Task: estimate the PBEsol result for a (11-20) film of Mg2PbS3 (about 8 Å thick (on the ordered crystal's own axes)).
Answer: lattice constant a 6.597 Å, lattice constant b 9.580 Å, mean distance to the nearest neighbour 2.505 Å and height between the outermost atoms 6.141 Å

Task: estimate the PBEsol result for the Ti_W[0] defect (next to 4 Ta, 3 Ti and 1 W) in trigonal TiTaW₂ (space group P3̄m1) (supercell size: 36 atoms, reference: pure elements).
Answer: formation energy 0.23 eV

Q: What does MS1 give for the Caᵢ[0] defect in hexagonal CaPt₃Cu₂ (space group P6/mmm) (supercell size: 36 atoms, reference: pure elements) (remark: doubtful: it includes the strain energy of another functional's geometry)?
A: The formation energy is 0.29 eV.

Q: What does PBEsol give for the (11-20) surface of SrMgCu2Zn2 (space group P-3m1) (6.4 Å film)?
A: The surface energy is 1.04 J/m².